Calculated properties

When C2H2BrN3Zn (P2_1/c, No. 14) is calculated with hybrid DFT (HSE06), the calculated VBM–CBM gap is 5.8 eV.